monoclinic lanthanum iron oxide (La₄Fe₆O₁₅) [#8] by HSE06 hybrid DFT => theoretical E_g^dir 3.28 eV, density ρ 5.50 g/cc, energy relative to competing phases 52 meV per atom
orthorhombic palladium sulfide (Pd₂S₃) [#59] by HSE06 hybrid DFT => theoretical E_g^dir 1.19 eV
OsBeSi [Pnma] by HSE06 hybrid DFT => theoretical E_g^dir 1.55 eV, theoretical SOC-corrected band gap 1.23 eV
monoclinic barium tin carbide (Ba₄SnC₃) [#12] by HSE06 hybrid DFT => theoretical E_g^dir 0.56 eV
monoclinic barium ruthenium oxide (Ba₂Ru₃O₈) [#12] by HSE06 hybrid DFT => theoretical E_g^dir 1.95 eV
MgSO3·5H2O [P-1] by HSE06 hybrid DFT => theoretical E_g^dir 6.54 eV
rhombohedral strontium zinc technetium oxide (Sr₃ZnTcO₆) [#167] by HSE06 hybrid DFT => theoretical E_g^dir 3.34 eV
AcSbS3 [P212121] by r2SCAN+rVV10 => theoretical E_g^dir 2.02 eV